According to HSE06, NbMo$_{11}$Al$_4$ [Amm2] has a density of states within about 0.4 eV of the Fermi level of 0.326 states/eV per atom. At the TASK level, ScAg$_8$ [I4/mmm] shows a density of states within about 0.2 eV of the Fermi level of 0.397 states/eV per atom. According to PET-OMat-S (machine-learned potential), SrBiCuS$_3$ [Cmcm] has a volume of 23.0 Å³ per atom. At the GGA-PBEsol level, a EuPtGe$_3$(100) slab [I4mm] (4.4 Å film) shows a calculated band gap of 0.00 eV. According to rMS-RPBEl, SrMgAu2Zn2 [P-3m1] (remark: doubtful: it includes the strain energy of another functional's geometry) has an energy of formation of -0.55 eV per atom. According to vdW-DF, a free-standing 2D crystal of scandium(III) selenide (Sc$_2$Se$_3$) [R-3m] (2 layers) has an ionization potential of 6.36 eV. At the r²SCAN level, Pd replacing Co in CaCo$_2$BP [I4mm] (1 in 10) shows a lattice constant a of 3.627 Å, a lattice constant c of 10.43 Å, a mean distance from the doped site to its 4 nearest neighbours of 2.231 Å and a change in volume per atom of 2.172 %. According to HSE06, SrNiCuSi [P-6m2] has a density of states within about 0.2 eV of the Fermi level of 0.375 states/eV per atom.